When an O atom (bonded to 1 In and 3 Zn at 1.95 to 2.25 Å) in amorphous In-Ga-Zn oxide (In:Ga:Zn = 2:1:3) (defect-free, quenched sample 7) is calculated with DFT-r2SCAN (remark: such values missed their lab check; a learned potential made the glass), the electric quadrupole coupling constant C_Q of the O-17 nucleus is 2.07 MHz and the ηQ is 0.81.
When the aqueous cleavage of the Ge-Ge bond of GeH2-Ge on an edge of a ten-atom cage cut from germanium and capped with H, as on a (100) face (a cluster model of germanium) by HF2⁻ (3 further explicit waters, etchant at 1 mol/L, direct path with no adduct) is calculated with ωB97M-V/SMD//B3LYP-D4 (remark: this method missed its lab check), the electronic energy of the reactant complex relative to the isolated reactants is -31.2 kJ mol⁻¹, the electronic energy of the intermediate (bond cleaved, new group on the center) relative to the separated reactants is 74.3 kJ mol⁻¹, the electronic energy of the second transition state (hydrogen transfer) with respect to the isolated reactants is 87.9 kJ mol⁻¹ and the ΔE_elec of the product complex vs. separated reactants is -11.3 kJ mol⁻¹.
When HF2⁻-mediated scission of the Si–Sb bond in SiF3–SbH2 in water (Si:Sb cluster model) (3 additional explicit water molecules, 1 M etchant, associative mechanism) is calculated with ωB97M-V/C-PCM//B3LYP-D4 (remark: this method missed its lab check), the fourth transition-state free energy with respect to infinitely separated reactants (hydrogen transfer, 25 °C) is -26.0 kJ mol⁻¹ and the ΔG(separated reactants → product complex) at 25 °C is -123.5 kJ mol⁻¹.
When one impact of a neutral 50 eV Ar atom on clean Ru(0001) (launched straight down at a 0 K slab, toward a spot 0.1 Å from the highest Ru atom, on a line 0.10 Å from a top Ru and 1.48 Å from another Ru 2.0 Å below the top) is calculated with RPBE on r2SCAN geometries (remark: not checked against measurements; one trajectory, not a mean), the permanent energy change of the relaxed substrate and any sputtered or scattered species at rest, referenced to the unbombarded substrate and free projectile is 7.41 eV.
When Mn substituting for Si at the coincidence interface of C54 TiSi2(001) with Ti-terminated TiN(111) (substituting on the most compressed Si site, one solute atom per 1.38 nm², matched at 7:19 surface cells, rotated by 4.2°, TiN strained by -3.1% and -3.6%, with a the shortest axis and c the longest) is calculated with DFT-r2SCAN (remark: not checked against measurements; an idealized interface, with no sites tried inside the TiN; may depend strongly on the coverage; the host has moments that may be an artifact; the interface was relaxed in a higher electronic state), the energy change on moving the solute from a substitutional site in bulk TiSi2 to the segregation site is -0.19 eV.
We ran DFT-HSE06 on near-interface N_O in an a-Al2O3/a-InGa3Zn2O8 stack (at a depth of 5.2 Å in amorphous Al2O3 from interface 1, 4-fold coordinated by Al) (remark: one site in one model; a metastable level; includes a wider rearrangement of the stack; not converged with the cell's size; this method missed its lab check; includes rebonding) and found that its mass-weighted displacement ΔQ between charge states +4 and +3 is 12.9 amu^½ Å.
We ran r2SCAN+rVV10 on rev-vdW-DF2 geometries on an ordered monolayer of the alcohol C8H18O (R-OH → RO* + ½ H2, R = octyl) on bare RuAl(110) (3.99 molecules per nm², 1 per cell) (remark: not checked against measurements; r2SCAN+rVV10's magnetism here may be an artefact) and found that its per-molecule reaction energy ΔEr (from the uncoated surface and gaseous reactant, ΔEr < 0 favorable) is -1.71 eV and its φ (uncoated substrate) is 4.80 eV.
We ran HSE06 (partly with r2SCAN force constants) + T-matrix and Boltzmann transport on Er at the Ga position in GaInO4Zn [R3m] (ordered model, charge q = 0, n_def = 1×10²⁰ cm⁻³) (remark: the same calculation in r2SCAN missed its lab check; the real, disordered material conducts heat much less well) and found that its mean phonon-defect scattering rate τ⁻¹ at 1 THz from the mass perturbation VM alone is 0.20 ns⁻¹ and its mean phonon-defect scattering rate τ⁻¹ at 1.5 THz from the mass perturbation VM alone is 1.3 ns⁻¹.
We ran ωB97M-V//ωB97X-D3(BJ) on the ligand-exchange pathway from SiBr4 + Ga(CH3)3 to SiBr3CH3 + Ga(CH3)2Br in the gas phase (remark: not checked against measurements) and found that its Δ‡H at 298 K (singlet PES, referenced to separated reactants) is 101.7 kJ mol⁻¹.
We ran RPBE-D3(0) on r2SCAN+rVV10 geometries on one Cl atom on free-standing monolayer 1H-MoS2 with O in place of one S of the upper face (remark: r2SCAN+rVV10 missed the one such barrier measured; bonds of the sheet break open; new bonds form within the sheet; the atom probably desorbs more easily than it passes; partly strain, at r2SCAN+rVV10's lattice constant) and found that its top-to-bottom penetration barrier from the landing site is 7.46 eV and its penetration barrier from the lower side, relative to the initially adsorbed state is 7.46 eV.
We ran PBEsol on HSE06 geometries on Nb at the Ga position in wurtzite GaN (charge +1, spin 1/2, about C1 symmetry, nucleus: Nb with 4 N at 1.98 to 2.05 Å, part of the defect and with the most spin) and found that its net spin within the atom's Voronoi cell is 0.681 electrons.
When F on O's site in amorphous Ga-Zn oxide (Ga:Zn = 1:1) (mean over 4 sites with 1 Ga + 2 Zn around the defect's anion, Fermi level at the conduction band minimum, against ½F2 and ½O2) is calculated with DFT-HSE06 (remark: a learned potential made the glass; not checked against measurements), the energy of formation for charge state +1 is -0.40 eV.